With DFT (PBEsol), we obtain for RhLaBN (P4/nmm, #129) a cell volume per atom of 13.8 Å³ per atom.
With r2SCAN meta-GGA, we obtain for SrCaAg2AsP (P-3m1) (2 + 2 superlattice) an electron effective mass of 0.04 mₑ.
With HSE06 hybrid DFT, we obtain for ScAu (Pmma) a calculated Eg of 0.00 eV. In experiments on ScAu (CsCl type, Pm-3m), the band gap is 0 eV (a metal, no gap).
With HSE06 hybrid DFT, we obtain for Pd4AlHfCd2 (P4/mmm, #123) (1/1 SL) an electronic density of states near the Fermi level (within about 0.4 eV) of 0.360 states/eV per atom.